Calculated properties

| Compound | Symmetry | Case | lab value | Method | Remark | Result |
|---|---|---|---|---|---|---|
| W3Te5Se | Cm | - | - | rVV10 | - | formation enthalpy -0.04 eV atom⁻¹ |
| Hf3ZrTi2N6 | P-6m2 | - | - | MACE-MPA-0 (machine-learned potential) | - | second-order elastic constant C44 116.7 GPa; ν_VRH 0.255; polycrystalline P-wave velocity 6.701 km s⁻¹; S-wave velocity of the polycrystalline material 3.841 km s⁻¹; θ_D from elastic constants 570.3 K |
| ordered ZnS0.8Se0.2 | R3m | - | - | r²SCAN | - | average volume per atom 20.2 Å³/atom |
| WNi4 | I4/m | +2% uniaxial deformation along [100] | - | HSE06 | - | density of electronic states g(E) within roughly 0.2 eV on either side of the Fermi level 0.506 states/eV per atom; E(ε) − E(0) 2.720 meV per atom; σ_uniaxial (tensile > 0) 3.923 GPa |
| KMgZnBO3Br2 | R3 | - | - | HSE06 | without LO-TO splitting | highest optical phonon frequency at Γ 1283 cm⁻¹ |
| Lu2PbI2 | R-3m | (0001) plane strained biaxially by -2.25%, remaining dimensions unchanged | - | rVV10 | without LO-TO splitting | highest optical phonon frequency at Γ 140 cm⁻¹ |
| La2Zn3Ge | Pmm2 | - | - | HSE06 | - | calculated energy band gap 0.00 eV |
| CsHS | P21/m | - | - | G0W0+BSE | - | binding energy of the lowest zero-momentum exciton 0.806 eV; first bright exciton energy E_X 4.817 eV; refractive index at 589 nm including excitonic effects 1.746 |
| PdSnF6 | R-3m | - | - | PBEsol | without LO-TO splitting | highest optical phonon frequency at Γ 560 cm⁻¹ |
| ZrPt6Si4 | P-6m2 | - | - | PBEsol | - | formation enthalpy -0.82 eV atom⁻¹ |
| ZnInGaGeN4 | Pm | - | - | HISS+SOC | - | average volume per atom 12.1 Å³/atom |
| pyrite-type MgO2 | - | -4.5% (001) biaxial strain | - | SevenNet-0 (machine-learned potential) | - | E(ε) − E(0) 27.77 meV per atom; average in-plane normal stress (+ tensile, − compressive) -10.72 GPa |
| SrMgAu2Si2 | P-3m1 | - | - | TM | - | formation enthalpy -0.46 eV atom⁻¹ |
| BaNiZnF6 | P312 | - | - | r²SCAN+rVV10 | - | magnetization M 0.22 μ_B/atom |
| La2Ru2GeSi | P4mm | under 6 GPa pressure | - | r²SCAN+SOC | - | density of electronic states g(E) within roughly 0.2 eV on either side of the Fermi level 0.730 states/eV per atom |
| Tl2TeCl2Br4 | I4/m | - | - | PBEsol | - | lowest optical phonon frequency at Γ (imaginary shown as negative) -28.38 cm⁻¹; direction-averaged optical dielectric constant 5.274; mean long-wavelength refractive index 2.296 |
| LaCoAl5 | P4/mmm | under 6 GPa pressure | - | r²SCAN | - | ΔV/V -5.836 % |
| ZnSnS3 | R-3 | - | - | MACE-MPA-0+D3(BJ) (machine-learned potential) | - | average volume per atom 21.2 Å³/atom |
| Hf2N | Pnnm | - | - | HSE06 | - | calculated energy band gap 0.00 eV |
| BeSiP2 | Pna21 | - | - | r²SCAN | - | electron effective mass 0.34 m₀ |
| Rh3In4 | R-3m | - | - | PBEsol | - | average volume per atom 18.0 Å³/atom |
| MnRh2Al3 | P4/mmm | (110) plane strained biaxially by +3%, remaining dimensions unchanged | - | HSE06 | - | density of electronic states g(E) within roughly 0.2 eV on either side of the Fermi level 0.301 states/eV per atom |
| CaAl4As4Se | R3m | - | - | r²SCAN | - | average volume per atom 24.8 Å³/atom |
| Ag2ZnTiS2Te2 | Fmm2 | - | - | PBEsol | without LO-TO splitting | highest optical phonon frequency at Γ 392 cm⁻¹ |
| NbPt3 | Pm-3m | -0.5% (001) biaxial strain | - | CHGNet 0.3.0 (machine-learned potential) | - | E(ε) − E(0) 0.245 meV per atom; average in-plane normal stress (+ tensile, − compressive) -0.450 GPa |
| TaNbAl | I4mm | - | - | HSE06 | doubtful: it includes the strain energy of another functional's geometry | formation enthalpy -0.20 eV atom⁻¹ |
| RuGa2 | I4/mmm | on the lattice of RuAl2 | unstrained RuGa2 (Fddd): band gap = 0.42 eV (thermal gap) | PBEsol | - | calculated energy band gap 0.00 eV |
| LiGaS2 | I-42d | - | - | mBEEF | - | formation enthalpy -1.19 eV atom⁻¹ |
| SrCu2SiS4 | I-42m | +2.4% biaxial strain in the (001) plane | - | r²SCAN+D3(BJ)-ATM | - | E(ε) − E(0) 6.376 meV per atom; average in-plane normal stress (+ tensile, − compressive) 2.271 GPa |
| LaAuCdSb2 | P3m1 | at the lattice parameters of LaAuZnSb2 | - | LDA (VWN) | - | density of electronic states g(E) within roughly 0.2 eV on either side of the Fermi level 0.039 states/eV per atom |
| AgGaBr2I2 | P1 | - | - | DD-RSH-CAM | - | calculated energy band gap 4.99 eV |
| YAgCuIn | Imm2 | - | - | r²SCAN | - | average volume per atom 19.6 Å³/atom |